Computed values

a Si vacancy near the buried interface between amorphous SiO₂ (top) and amorphous InGaZnO₄ (bottom) (d_int = 1.8 Å (in a-SiO₂, from interface #1)) was studied in HISS (remark: one site in one model; shallow levels aren't counted; includes a wider rearrangement of the stack), where its stable charge state at the a-InGaZnO₄ VBM equals 2 e and its charge state of lowest formation energy at the conduction band minimum of amorphous InGaZnO₄ equals -4 e.

Within r2SCAN, a Ga vacancy near the buried interface between amorphous Al₂O₃ (top) and amorphous InGaZnO₄ (bottom) (d_int = 2.2 Å (in a-InGaZnO₄, from interface #1)) (remark: one site in one model; shallow levels aren't counted; includes a wider rearrangement of the stack) is found to have a stable charge state at the a-InGaZnO₄ VBM of 3 e and a charge state of lowest formation energy at the conduction band minimum of amorphous InGaZnO₄ of -3 e.